First-principles data

## Ba2MgZn3Ga4 (C222, #21), Co substitutional on Zn (Co_Zn) (5-fold site), 1 out of 9
optPBE-vdW results
remark: doubtful: it includes the strain energy of another functional's geometry
substitution energy: 0.69 eV

## Sr3PdSn3Bi2, (10-10) slab, slab thickness of about 14 Å, indexed in the ordered cell, Sr atoms nearest the surface replaced with Eu
DFT-HSE06 results
magnetic moment per atom: 0.79 Bohr magnetons per atom

## chalcopyrite AgGaSe2, Cd substitutional on Ga (Cd_Ga), 1 out of 10
DFT-r2SCAN results
cell length a: 6.012 angstrom
c-axis length: 11.12 angstrom
mean distance between the dopant and its 4 nearest neighbours: 2.622 angstrom
volume change per atom: 0.960 %

## Mg2AuGaSe4 (I-42m, #121)
DFT-HSE06 results
calculated lowest direct bandgap: 1.908 eV